Calculated properties

ScCuSe<sub>2</sub> (space group P-3m1, No. 164)
functional: WC
remark: doubtful: it includes the strain energy of another functional's geometry
formation energy: -1.07 eV per atom